PBE+D3(BJ) gives ordered Mg$_{0.5}$Zn$_{0.5}$O (I$\bar{4}$2d) a volume per atom of 12 Å^3/atom. LDA predicts that GaAlNP (Pmm2) has a volume per atom of 15 Å^3/atom. PET-OMat-S+D3(BJ) (machine-learned potential) gives SrV2P4O14 (P-1) (+0.75% uniaxial strain along [010]) a volume per atom of 12 Å^3/atom. SevenNet-l3i5 (machine-learned potential) predicts that Cs$_2$DyCuCl$_6$ (Fm$\bar{3}$m) has a volume per atom of 29 Å^3/atom. SevenNet-l3i5 (machine-learned potential) gives CdCoO$_3$ (P4/mmm) (started as P4/mbm) (remark: doubtful: it relaxed to a cell whose proportions differ from the given one's by over 8%) a volume per atom of 11 Å^3/atom. GFN1-xTB (tight binding) predicts that Ti$_4$CN$_3$ (C2/m) (+2% biaxial strain in the (010) plane) has a volume per atom of 10 Å^3/atom. PBE predicts that MnFeNi (I4mm) (remark: not the ground state) has a volume per atom of 11 Å^3/atom. PBE predicts that Ti$_6$GaSb (P$\bar{6}$m2) (at 7.5 GPa) has a volume per atom of 16 Å^3/atom.